Computed values

1. Ru(C2H5)F4(ads) → Ru(C2H4)F4(ads) + H(ads) on Al-terminated RuAl(100): optB88-vdW//rev-vdW-DF2 (remark: the same calculation in rev-vdW-DF2 missed its lab check) activation barrier from the adsorbed reactant 2.31 eV
2. reaction MoCp(CO)2(NO)* → Mo(cyclo[CCHCHCHCH])(CO)2(NO)* + H* on Mo(110) precovered with 1.1 (Cp) per nm², 1.75 nm² cell: optB88-vdW//rev-vdW-DF2 (remark: the same calculation in rev-vdW-DF2 missed its lab check on clean surfaces' barriers; it may split as it lands; the barrier may be too high, as the path starts above the reactants' lowest state) activation barrier from the adsorbed reactant 2.25 eV
3. reaction Ru(dmbd)(CO)3* → Ru(CO)3* + dmbd* on Ru(0001) precovered with 5.0 O per nm², 1.59 nm² cell, dmbd: 2,3-dimethylbutadiene: r²SCAN+rVV10//rev-vdW-DF2 (remark: the same calculation in rev-vdW-DF2 missed its lab check on clean surfaces' barriers; the layer rearranges into a higher form than its reference, and a lower one may exist; a lower path may have been missed; only an estimate, as no saddle converged; further bonds break past the saddle) activation barrier from the adsorbed reactant 2.08 eV, energy of the transition state relative to the gas-phase reactant -1.42 eV
4. the reaction Rh(CH3NC(CH2)NCH3)(CO)2* → Rh(CO)2* + CH3NC(CH2)NCH3* on Si-terminated MnP-type RhSi(011) (axes b < a < c): RPBE//rev-vdW-DF2 activation barrier from the adsorbed reactant 0.13 eV
5. surface reaction SiFI2* → SiI2* + F* on the Si-terminated IrSi(011) surface (axes b < a < c): RPBE//rev-vdW-DF2 activation barrier from the adsorbed reactant 0.54 eV
6. reaction AlF* → Al* + F* on Al-terminated γ-TiAl(110): rev-vdW-DF2 (remark: this method missed its lab check; the saddle has no imaginary mode on a rigid slab) activation barrier from the adsorbed reactant 0.89 eV, energy of the transition state relative to the gas-phase reactant -1.22 eV
7. CH3OH* → CH3O* + H* on Rh(111) precovered with 6.0 CO/nm², 1.01 nm² cell: rev-vdW-DF2 (remark: this method missed its lab check on clean surfaces' barriers) activation barrier from the adsorbed reactant 1.22 eV, reverse activation barrier from the separately adsorbed products 1.19 eV, energy of the transition state less that on the clean surface, both relative to the gas -0.03 eV
8. HCOOH* dissociation to CHOH* + O* at the (211) surface of iridium: optB88-vdW//rev-vdW-DF2 (remark: the same calculation in rev-vdW-DF2 missed its lab check) activation barrier from the adsorbed reactant 0.65 eV, energy of the transition state relative to the gas-phase reactant -0.47 eV
9. the reaction CCCC* → 2 C2* on Al/Rh-terminated RhAl(110): optB88-vdW//rev-vdW-DF2 (remark: the same calculation in rev-vdW-DF2 missed its lab check) activation barrier from the adsorbed reactant 1.22 eV
10. WBr4* dissociation to WBr3* + Br* at the (110) surface of tungsten: RPBE//rev-vdW-DF2 (remark: the barrier may be too low, as DFT didn't follow the whole path; a reactant or product has no intact minimum) activation barrier from the adsorbed reactant 0.13 eV
11. reaction cyclo[CH2CHCHCHCHCH]* → C6H6* + H* on N/Ti-terminated TiN(100): rev-vdW-DF2 (remark: this method missed its lab check) activation barrier from the adsorbed reactant 0.70 eV
12. reaction CH3CHCCCH2* → CH3CCCCH2* + H* on Ru/Si-terminated CsCl-type RuSi(110): RPBE//rev-vdW-DF2 activation barrier from the adsorbed reactant 1.24 eV, energy of the transition state relative to the gas-phase reactant 0.24 eV
13. surface reaction SiH2* → SiH* + H* on the Si-terminated PtSi(011) surface (axes b < a < c): optB88-vdW//rev-vdW-DF2 (remark: the same calculation in rev-vdW-DF2 missed its lab check) activation barrier from the adsorbed reactant 0.68 eV
14. the reaction CH3N* → CH2N* + H* on Si-terminated HfSi(210) (axes b < c < a): r²SCAN+rVV10//rev-vdW-DF2 (remark: the same calculation in rev-vdW-DF2 missed its lab check) activation barrier from the adsorbed reactant 0.99 eV
15. decomposition of surface-bound AlH(CH3)Cl to surface-bound AlHCl and CH3 on aluminum-terminated Al3Ti(110): rev-vdW-DF2 (remark: this method missed its lab check; the saddle is mainly another motion than the bond's breaking) activation barrier from the adsorbed reactant 0.56 eV, energy of the transition state relative to the gas-phase reactant -1.22 eV
16. the reaction MoO(NH)* → Mo(OH)N* on Mo/N-terminated β-Mo2N(001): rev-vdW-DF2 (remark: this method missed its lab check) activation barrier from the adsorbed reactant 2.82 eV